{"compound": "InZnScLu", "space_group": "I4/mmm", "system": "-3% biaxial strain in the (110) plane", "method": "HSE06", "mean density of states in a window of roughly ±0.2 eV centred on E_F [states/eV per atom]": 0.507, "energy relative to the unstrained structure [meV/atom]": 9.434, "average in-plane stress (tensile positive) [GPa]": -2.464}
{"compound": "La2CaSe3", "space_group": "P-3m1", "system": "on the lattice of BaLa2Se3", "method": "r²SCAN", "mean density of states in a window of roughly ±0.2 eV centred on E_F [states/eV per atom]": 0.447, "direction-averaged Drude plasma frequency [eV]": 2.474, "intraband plasma energy for polarisation parallel to the basal plane [eV]": 2.995, "c-axis unscreened plasma energy [eV]": 0.651, "⟨ρλ⟩ (orientational average) [10⁻¹⁶ Ω m²]": 37.00, "resistivity–mean free path product in the basal plane [10⁻¹⁶ Ω m²]": 25.36}